Calculated properties

Q: What does hybrid DFT (HSE06) give for NaTh3PSe5 (Pmn21)?
A: The calculated energy band gap is 0.62 eV.